BaPd2Sb (space group R-3m) by WC → theoretical band gap 0.00 eV
MgHe₂TiF₆ (space group Fm-3m, No. 225) by SevenNet-l3i5 (machine-learned potential) → longitudinal speed of sound in a polycrystal 7.338 km/s, transverse speed of sound in a polycrystal 3.761 km/s, elastic Debye temperature 551.9 K